DFT results

Calculations on Zn5S2Se3 in Imm2 (+2.4% uniaxial strain along [010], other dimensions held) with DFT-PBEsol yield a static dielectric constant of 10.2.